- SiH2I2 on Si-terminated tetragonal WSi2(112) with 8.0 preadsorbed Cl atoms per nm², slab area 1.24 × 10⁻¹⁴ cm² per cell: optB88-vdW//rev-vdW-DF2 (remark: the same calculation in rev-vdW-DF2 missed its lab check on clean surfaces; the surface itself rearranges; the layer rearranges into a lower form than its reference; the layer has a lower arrangement that the search missed; may include a further rebuilding of the surface) adsorption energy (negative if bound) -0.59 eV, change in adsorption energy from the clean surface (positive if weaker) 0.12 eV